formula  space group  system  method  remark  result
tetragonal Ti2CN  I41/amd  F interstitial, most stable site, F takes a site of N and pushes that atom out, F next to 6 Ti and 2 C and 1 N, one N atom moved from its own site to a site of C, host C displaced off the lattice sites, F taken from HF with release of H2  PBEsol on rescaled r²SCAN geometries  not checked against measurements; the lowest interstitial has a host atom off its site, which may take a high barrier to reach; in the undisturbed crystal it would dissolve less, bind to vacancies much more strongly and perhaps move faster  solution energy (without zero-point energy) 3.67 eV; solution energy (with zero-point energy from r2SCAN) 3.62 eV
an extra Rh atom in amorphous ZrSiO4  -  charge +3, Fermi level at mid-gap, mean over cells' lowest sites  r²SCAN  not checked against measurements; a learned potential made the glass  solution energy (against bulk Rh) 3.27 eV; solution energy (against a free Rh atom) -2.14 eV
orthorhombic titanium monosilicide (TiSi)  Pnma  Cr substituting for Ti, Δμi ≤ 0 and vacancy E_f ≥ 0 as the only bounds on the rich limits, no limits from other compounds  optB86b-vdW on r²SCAN geometries  not checked against measurements  solution energy (Ti-rich, Cr from bulk Cr) 1.83 eV; solution energy (Si-rich, Cr from bulk Cr) 0.29 eV
cubic hafnium monocarbide (HfC)  Fm-3m  W interstitial  r²SCAN  not checked against measurements  solution energy (against bulk W) 10.00 eV
Na2Si2O5 (amorphous)  -  one triplet O2 molecule, min.-energy site, 1 cell, d(center–nearest atom) = 2.32 Å in pristine glass, min. contact d(O···Na) = 2.45 Å  rev-vdW-DF2 on r²SCAN+rVV10 geometries  not checked against measurements; a learned potential made the glass; the search can miss sites where the gas takes an electron or reacts  solution energy (from the free gas, negative if bound) 0.21 eV
V  Im-3m  Cl trapped at a vacancy, Cl next to 10 V, including the vacancy's formation, Cl taken from HCl with release of H2  PBEsol on rescaled r²SCAN geometries  not checked against measurements; run without spin, though r2SCAN would give the crystal moments  solution energy (without zero-point energy) 1.69 eV; solution energy (with zero-point energy from r2SCAN) 1.67 eV
Rh_i in amorphous Si4O5N2  -  net charge +2, Fermi energy at midgap, cell average over ground-state sites  DD-PBE0 on r²SCAN geometries  not checked against measurements; a learned potential made the glass; an electronic state is unsure; this method may prefer other sites  solution energy (against a free Rh atom) 0.40 eV
TiSi2  Cmcm  Cl trapped at a vacancy of Ti, Cl next to 8 Si, including the vacancy's formation, Cl taken from Cl2 gas, removed Ti referred to the pure element  r²SCAN+rVV10 on rescaled r²SCAN geometries  not checked against measurements  solution energy (without zero-point energy) 5.89 eV; solution energy (with zero-point energy from r2SCAN) 5.91 eV
orthorhombic zirconium disilicide (ZrSi2)  Cmcm  sulfur trapped by the silicon vacancy, lowest in energy of the symmetry-distinct Si sites, S coordination: 8 Si + 4 Zr, incl. vacancy formation, reference states: gaseous S2 for S, pure element for the removed Si  RPBE on rescaled r²SCAN geometries  not checked against measurements  solution energy (without zero-point energy) 0.15 eV; solution energy (with zero-point energy from r2SCAN) 0.17 eV
hexagonal niobium disilicide (NbSi2)  P6222  Ag interstitial  optB86b-vdW on r²SCAN geometries  not checked against measurements  solution energy (against bulk Ag) 4.74 eV
Ni_i in amorphous SrTiO3  -  net charge +1, Fermi energy at midgap, cell average over ground-state sites  r²SCAN+rVV10 on r²SCAN geometries  not checked against measurements; a learned potential made the glass  solution energy (against bulk Ni) 0.47 eV; solution energy (against a free Ni atom) -4.37 eV
hexagonal zirconium boride (ZrB2)  P6/mmm  Sc substituting for Zr  PBEsol on r²SCAN geometries  not checked against measurements; may not be converged with the cell's size  solution energy (against bulk Sc and bulk Zr) 0.14 eV
hexagonal Ta5N6  P63/mcm  Be substituting for N  r²SCAN  not checked against measurements; the ideal crystal is unstable in this method  solution energy (against bulk Be and N2) 3.21 eV
hexagonal hafnium diboride (HfB2)  P6/mmm  Pt substituting for Hf, Δμi ≤ 0 and vacancy E_f ≥ 0 as the only bounds on the rich limits, no limits from other compounds  PBEsol on r²SCAN geometries  not checked against measurements; may not be converged with the cell's size  solution energy (Hf-rich, Pt from bulk Pt) 5.76 eV; solution energy (B-rich, Pt from bulk Pt) 2.52 eV
cubic trimolybdenum silicide (Mo3Si)  Pm-3n  Sb substituting for Si  RPBE on r²SCAN geometries  not checked against measurements  solution energy (against bulk Sb and bulk Si) 1.96 eV
Ga_i in amorphous LaAlO3  -  defect charge 0, energetically preferred site of each cell, arithmetic mean over cells  r²SCAN+rVV10 on r²SCAN geometries  not checked against measurements; a learned potential made the glass; charge or spin leaves the guest in some cells  solution energy (against bulk Ga) 1.93 eV; solution energy (against a free Ga atom) -1.10 eV
hexagonal vanadium mononitride (VN)  P-6m2  Os substituting for vanadium, Δμi ≤ 0 and vacancy E_f ≥ 0 as the only bounds on the rich limits, no limits from other compounds  r²SCAN  not checked against measurements  solution energy (V-rich, Os from bulk Os) 3.91 eV; solution energy (N-rich, Os from bulk Os) 1.20 eV
one Ir interstitial in organosilicate glass (SiCOH) with one CH3 per Si  -  defect charge 0, energetically preferred site of each cell, arithmetic mean over cells  PBEsol on r²SCAN geometries  not checked against measurements; the glass is a bond-switching model  solution energy (against bulk Ir) 4.21 eV; solution energy (against a free Ir atom) -4.16 eV
trigonal divanadium nitride (V2N)  P-31m  oxygen trapped by the nitrogen vacancy, minimum-energy N site, O bound to 6 V, vacancy formation energy included, O precursor H2O liberating H2, N referenced to the pure element  RPBE on rescaled r²SCAN geometries  not checked against measurements  solution energy (without zero-point energy) 1.65 eV; solution energy (with zero-point energy from r2SCAN) 1.45 eV
hexagonal Ti2AlC  P63/mmc  Sn substituting for Al  optB86b-vdW on r²SCAN geometries  not checked against measurements  solution energy (against bulk Sn and bulk Al) -0.53 eV
IrSi  Pnma  Nb on Si's site  PBEsol on r²SCAN geometries  not checked against measurements  solution energy (against bulk Nb and bulk Si) 1.73 eV
hexagonal dipalladium silicide (Pd2Si)  P-62m  Mg substituting for Pd, most favorable crystallographically distinct site  r²SCAN  not checked against measurements  solution energy (against bulk Mg and bulk Pd) 0.06 eV
Ti5Si3  P63/mcm  Mg on Ti's site, the lowest of the inequivalent sites  r²SCAN  not checked against measurements  solution energy (against bulk Mg and bulk Ti) 1.45 eV
cubic RuTi  Pm-3m  Li substituting for Ti, Δμi ≤ 0 and vacancy E_f ≥ 0 as the only bounds on the rich limits, no limits from other compounds  RPBE on r²SCAN geometries  not checked against measurements; may not be converged with the cell's size  solution energy (Ru-rich, Li from bulk Li) -0.07 eV; solution energy (Ti-rich, Li from bulk Li) 1.41 eV